| Compound | Space group | System | Method | HSE06 electron effective mass along the lightest direction [mₑ] | m<sub>e</sub>* (HSE06, heaviest direction) [mₑ] | Density of states effective mass for electrons m<sub>de</sub> with the HSE06 hybrid functional [mₑ] | Assured DOS mass m<sub>d</sub>* for electrons from HSE06 [mₑ] | Electron complexity factor (HSE06) | Assured HSE06 conduction-band complexity factor |
|---|---|---|---|---|---|---|---|---|---|
| Mg<sub>6</sub>SbPN<sub>2</sub> | #123 | carriers: both | a calculation of masses (PBEsol's bands fitted to HSE06's, with spin-orbit coupling) | 0.29 | 0.30 | 0.68 | 0.39 | 3.6 | 1.8 |
| ZnGe4S5 | P3m1 | carriers: electrons | a calculation of masses (PBEsol's bands fitted to HSE06's, with spin-orbit coupling) | 0.38 | 0.54 | 1.47 | 1.47 | 6.6 | 6.6 |